DFT results

Crystal	Space group	Method	Result
RuNi2Al3	No. 123	PET-OMat-S (machine-learned potential)	Hill-averaged shear modulus GH 90.11 GPa; Young's modulus E in the Hill approximation 229.1 GPa; elastic constant C11 241.9 GPa; elastic constant C12 133.3 GPa; elastic constant C13 116.9 GPa; elastic constant C33 283.8 GPa
MoPd6In	P4/mmm	r2SCAN meta-GGA	lattice parameter along the a axis 3.945 angstrom; lattice parameter c 7.933 angstrom